clean (111) facet of Cu, reaction C5H4N* + H2O → pyridine + OH* at a full inhibitor layer of pyridine (bound by pyridine → C5H4N* + ½ H2; 4.7 per nm²), 1.48 nm² surface unit cell by rev-vdW-DF2//r2SCAN+rVV10 (remark: r2SCAN+rVV10 missed its lab check on layers' densities and losses) -> final-state energy with products adsorbed, relative to reactants at infinite separation -0.39 eV, ΔEr for non-interacting reactants going to non-interacting products 0.15 eV, gaseous product desorption energy 0.54 eV
a Si dangling bond (backed by two O and one Si) near the interface of SiO2 on Si(111), 1.4 Å into the amorphous SiO2 from interface 1, total charge 0, reaction: Si• + H2 → Si-H + H by RPBE (remark: one path at one site in one model; the released atom ends up bonded, not free; an end point may not be fully relaxed; the same calculation in HSE06 missed its lab check) -> EIS relative to neutral DB + H2(g) 0.27 eV, energy of the separated products relative to the separated reactants 0.95 eV
amorphous Al2O3 with 7.2 OH per nm², Mo(CO)6 adsorbed on a full inhibitor layer of hexafluoroacetylacetone (enol) (bound by Hhfac + OH* → C5HO2F6* + H2O; 2.7 per nm²), 1.11 nm² cell, gas at 10 Pa by transition-state theory on optB88-vdW//r2SCAN+rVV10 (remark: not checked against measurements; one patch of a glass that a learned potential made; the slab has a lower form; with estimated vibrations) -> base-10 logarithm of the equilibrium fractional coverage of the intact adsorbate at 250 °C, without reactions -6.7
the reaction Ta(NH3)Cl2* → Ta(NH3)Cl* + Cl* on N-terminated ε-TaN(10-11) by r2SCAN+rVV10//rev-vdW-DF2 (remark: this method puts whole depositions too far uphill) -> reaction energy at infinite separation of the adsorbed species -0.37 eV
gas-phase reaction Rh(MeCp)(C2H4)2 + NH3 → Rh(NH2)(C2H4)2 + MeCpH by ωB97M-V//PBE0-D3(BJ) (remark: not checked against measurements) -> enthalpy of reaction at 298 K 210.6 kJ/mol, Gibbs energy change on reaction at 298 K and 1 bar 198 kJ/mol, Gibbs energy change on reaction at 500 K and 1 bar 187 kJ/mol, Gibbs energy change on reaction at 700 K and 1 bar 177 kJ/mol
wurtzite AlN with 33.3% Er on the cation sublattice, fully relaxed, single Al32Er16N48 SQS, single domain by r2SCAN+rVV10 (remark: not checked against measurements) -> elastic stiffness constant C11 267 GPa, elastic stiffness constant C12 136 GPa, elastic stiffness constant C13 125 GPa, elastic stiffness constant C33 231 GPa, elastic stiffness constant C44 81 GPa
α-cristobalite SiO2(101) with 4.9 single silanols per nm², reaction O-Hf(C5H5)(NMe2)2* + iPrOH → O-Hf(C5H5)(NMe2)(OiPr)* + HNMe2 (co-reactant's ligand exchange; following O-H* + HfCp(NMe2)3 → O-Hf(C5H5)(NMe2)2* + HNMe2; the grafted Hf is bonded to one O of the surface), 1.63 nm² cell by r2SCAN+rVV10 (remark: this method missed its lab check on barriers; a higher saddle may lie on the way; a lower path may exist; other bonds change too) -> Eb,rev referenced to the adsorbed products 1.15 eV
MoNI* + H* → MoN* + HI* on the Mo/N-terminated β-Mo2N(001) surface by harmonic transition-state theory on optB88-vdW//rev-vdW-DF2 (remark: the same calculation in rev-vdW-DF2 missed its lab check on barriers; only an estimate, as no saddle converged) -> log10 of the forward reaction rate per site in s⁻¹ at unit coverages and 200 °C -14.1, log10 of the forward reaction rate per site in s⁻¹ at unit coverages and 300 °C -9.4, log10 of the forward reaction rate per site in s⁻¹ at unit coverages and 400 °C -6.0, log10 of the backward rate constant in site⁻¹ s⁻¹ at 300 °C and unit coverages 11.6
c-indium oxide, interstitial O (O(i)), net magnetization 0 μB (q = +2), 1 μB (q = +1), metastable geometry for q = +2 by DD-r2SCAN (remark: one vibration describes it poorly; the host also self-traps holes; such barriers missed their lab check, and real ones can be far lower) -> classical h⁺ capture barrier (CCD curve crossing, q_initial = +1) 0.73 eV
wurtzite AlN with 8.33% Gd on the cation sublattice, no applied stress, one SQS realization with cell contents Al44Gd4N48 by DFT-HSE06 (remark: not checked against measurements) -> lattice constant a 3.171 Å, lattice constant c 5.030 Å
the gas-phase reaction MoMeCl5 → MoCl5 + Me by CCSD(T)//PBE0-D3(BJ) -> bond-breaking enthalpy at 298 K 61.1 kJ/mol
unsupported (100) nanosheet comprising 6 cationic layers of antipolar Pbca-HfO2, orientation given for a 10.0 × 5.2 × 5.0 Å bulk cell, each surface carrying 2 adsorbed HF per 26 Å² by r2SCAN+rVV10 (remark: not checked against measurements) -> d_1,2 (cation layers numbered from the surface, mean of both surfaces) 2.299 Å, d_2,3 (cation layers numbered from the surface, mean of both surfaces) 2.688 Å, d_3,4 (cation layers numbered from the surface, mean of both surfaces) 2.302 Å